Computed values

* Rh3Pt7(100) (No. 12), 6.9 Å film: PBEsol (remark: doubtful) DOS near E_F (about ±0.2 eV) 1.867 states/eV per atom
* LaScC (No. 59): PET-OMat-S (machine-learned potential) atomic volume 23.1 Å^3/atom
* Mo4ReS9Te (No. 8): r2SCAN magnetic moment 0.03 μ_B/atom
* Ti3AuH3 (Pm-3n), neutral Ti-on-Au antisite, 28-atom cell: r²SCAN+SOC DOS near E_F (about ±0.4 eV) 0.467 states/eV per atom
* Ba3IrC3N3 (No. 176): PBEsol calculated largest E_g near the Fermi energy 0.554 eV, calculated energy gap between occupied and unoccupied states 0.554 eV
* SrCa5S6(010) (No. 12), 6.0 Å film: PBEsol ionization potential (IP) 4.07 eV
* Rb2NiBr5(100) (No. 107), 14.9 Å film: HISS magnetic moment 0.12 μ_B/atom
* ordered SnS0.75SeTe0.25 (No. 6), neutral Sn on the S site (site 3 of 3), 24-atom cell, from the pure elements: r²SCAN+D3(BJ) E_f 1.84 eV
* CaMg5Ag2 (No. 71): r2SCAN formation energy per atom -0.13 eV/atom
* InAl2P2As, (100) film, about 8 Å thick (on the ordered crystal's own axes), with N for the outermost As: PBEsol electron affinity χ 4.78 eV
* Hf2NbCN2(110) (No. 107), 6.7 Å film: PBEsol surface formation energy 1.70 J/m^2
* BaEu3H4Cl4 (No. 107): r2SCAN G_Hill 24.62 GPa, modulus of elasticity (Hill average) 61.72 GPa, largest normal-mode wavenumber at the simulation cell's Brillouin-zone center 976.9 cm⁻¹, largest atomic spin magnetic moment 6.827 Bohr magnetons, EuHCl–BaHCl mixing energy (P4/nmm endmembers as reference) 19.17 meV per atom, ν_H 0.254